compound & system & method & remark & Si 2p3/2 core ionization energy (relative to the vacuum level of the surface with no adsorbate, calibrated using one experimental peak) [eV] & Si 2p3/2 chemical shift referenced to the substrate's own Si 2p3/2 line [eV] & Si 2p3/2 BE shift from the substrate line (initial-state part only) [eV] & final-state (screening) contribution to the Si 2p3/2 binding energy shift from the substrate line [eV] \\
\hline
dimerized Si(100) (2×1) with a monolayer of H, one on each dimer atom & surface Si atom (bonded to 3 Si, and to Hf of the adsorbate; 0.1 Å above the adsorbate-free surface's top heavy atom) beside the adsorbed product of the step Si-H* + Hf(OMe)4 → Si-Hf(OMe)3* + MeOH, adsorbed at an areal density of 0.85/nm² & r2SCAN ΔSCF on r2SCAN+rVV10 geometries & its lab check passed, but had no case like this; the product may have lower forms & 103.49 & -0.36 & -0.43 & 0.07 \\